DFT results

Within r2SCAN, orthorhombic Ba4 Pd3 Si1 (No. 25) is found to have an ε2^inter(3 eV) of 11 and an ε2^inter(5 eV) of 4.1.
Within r2SCAN, tetragonal Ge2 In1 Pd7 (No. 139) is found to have an ε2^inter(0.5 eV) of 96, an ε2^inter(0.75 eV) of 38, an ε2^inter(1 eV) of 28, an ε2^inter(1.25 eV) of 28, an ε2^inter(1.5 eV) of 30 and an ε2^inter(2 eV) of 18.